{"compound": "Ba2BN2F", "space_group": "Pnma", "system": "Nd on Ba's site, site 4c at 0.03 0.25 0.17, in the growth that favours it most", "method": "r2SCAN with HSE06 band edges", "formation energy (charge +1, Fermi level at VBM) [eV]": -2.27}
{"compound": "AgMg₂AlTe₄", "space_group": "#121", "system": "point defect Sr_Ag, at the defect's most favorable μ limit", "method": "r2SCAN+rVV10 with HSE06 band edges", "formation energy (charge +1, Fermi level at VBM) [eV]": 0.32, "formation energy (charge -1, Fermi level at VBM) [eV]": 5.05}
{"compound": "ScSiTe₃", "space_group": "#162", "system": "point defect As_Te, at the defect's most favorable μ limit", "method": "r2SCAN+rVV10 with HSE06 band edges", "formation energy (charge 0, Fermi level at VBM) [eV]": 1.64, "formation energy (charge -1, Fermi level at VBM) [eV]": 1.76}
{"compound": "Sr₂Bi₂O₇", "space_group": "#74", "system": "point defect Sn_Bi, 4d (0.25, 0.25, 0.75), μi fixed by equilibrium with the decomposition products", "method": "r2SCAN with HSE06 band edges", "formation energy (charge +1, Fermi level at VBM) [eV]": 0.96, "formation energy (charge 0, Fermi level at VBM) [eV]": 1.59, "formation energy (charge -1, Fermi level at VBM) [eV]": 2.27}